An S atom (in SH; bonded to H, and to Si and Ti of the surface) of reacted H2S (split into SH (on Si and Ti) and H (on Si and Ti)) on bare C54-TiSi2(001) (coverage 0.64 per nm²) was studied in r2SCAN ΔSCF on r2SCAN+rVV10 geometries (remark: not checked against measurements; the thin slab distorts; the surface is metastable, as it has a lower form; other products may be lower), where its work-function-corrected S 2p3/2 binding energy shift vs. S with 2 bonded H neighbours in H$_2$S vapour (Φ of the adsorbate-free surface added) equals -3.91 eV, its S 2p3/2 binding-energy shift excluding final-state relaxation, with the pre-adsorption surface work function added (reference: S bonded to 2 H in gas-phase H$_2$S) equals 0.04 eV and its final-state (FS) term of the S 2p3/2 CLS (ref. S bound to 2 H in H$_2$S gas, adsorbate-free surface WF added) equals -3.95 eV.

Within r2SCAN ΔSCF on r2SCAN+rVV10 geometries, an S atom (in C2H5S; bonded to C, and to Ga of the surface; accepting an H bond from O) of the adsorbed product of the step OH* + EtSH → SEt* + H2O on hydroxylated β-Ga$_2$O$_3$(010) (5.8 terminal OH/nm², 5.8 bridging OH/nm²) (surface concentration Γ = 0.73 nm⁻²) (remark: not checked against measurements; the product may have lower forms) is found to have a S 2p3/2 core-level shift relative to S bonded to H and C in gas-phase ethanethiol of -2.35 eV, an initial-state part of the S 2p3/2 shift (relative to S bonded to H and C in gaseous EtSH) of -0.37 eV and a final-state (screening) part of the S 2p3/2 shift (relative to S bonded to H and C in gaseous EtSH) of -1.98 eV.

Within RPBE ΔSCF on r2SCAN+rVV10 geometries, an S atom (in CH3O2S; bonded to 2 O and C, and to Co of the surface) of reacted MeSO3H (split into CH3O2S (on Co) and OH (on Co)) on bare Co(0001) (coverage 1.19 per nm²) (remark: not checked against measurements; other products may be lower) is found to have a core-level S 2p3/2 binding-energy shift (relative to S bonded to 3 O and C in gaseous MeSO3H, after adding the adsorbate-free surface's work function) of -3.72 eV.

Within HSE06 ΔSCF on r2SCAN+rVV10 geometries, an S atom (in CH3O3S; bonded to 3 O and C) of the adsorbed product of the step OH* + MeSO3H → O3SMe* + H2O on hydroxylated hexagonal La$_2$O$_3$(0001) with a surface OH concentration of 10.0 × 10¹⁴ cm⁻² (surface concentration Γ = 0.83 nm⁻²) (remark: not checked against measurements; one of several forms of this termination; the surface is metastable, as it has a lower form; the product may have lower forms; a little less sure, as it converged slowly) is found to have a shift in sulfur 2p3/2 binding energy from that of sulfur bonded to 3 O and C in methanesulphonic acid vapour of -2.31 eV.